Crystal  Space group  Case  Method  Volume per atom [Å3/atom]
tetragonal WSe3 (tungsten triselenide)  P4/ncc, no. 130  -1% (001) biaxial strain  r2SCAN+D3(BJ)  28